First-principles data

Crystal  Space group  Theory  Remark  Energy of formation [eV/atom]
AlIn2Y2N5  R-3m  HSE06  -  -0.77
Al3Ir3Ti2HfMg3  Imm2  mBEEF  -  -0.71
Mg2SbN  R-3m  LDA  -  -0.85
Rh2NbHf3  P4/mmm  rev-vdW-DF2  -  -0.60
Pd8B3C  P422  MS0  -  0.17
Zn3BeSe3Te  R3m  r2SCAN  -  -0.72
InCuGeTe3Se  P1  LDA  -  -0.18
MgZn2SeTe2  P3m1  HSE06  doubtful: it includes the strain energy of another functional's geometry  -0.79